{"formula": "monoclinic ordered Sn₀.₂₅Ge₀.₇₅O₂", "sg": "C2, #5", "xc": "DFT-PBEsol", "energy of formation [eV/atom]": -1.62}